Calculated properties

We ran GGA-PBE on the (11-20) face of SrGeMoO6 (#149) (7.7 Å film) and found that its mean distance to the nearest neighbour is 1.898 Å, its distance between the film's outermost nuclei is 7.398 Å and its shortest distance between two atoms is 1.713 Å.
When the (11-20) face of Al3Ir (#194) (4.3 Å film) is calculated with GGA-PBE, the mean distance to the nearest neighbour is 2.522 Å, the distance between the film's outermost nuclei is 2.646 Å and the shortest distance between two atoms is 2.484 Å.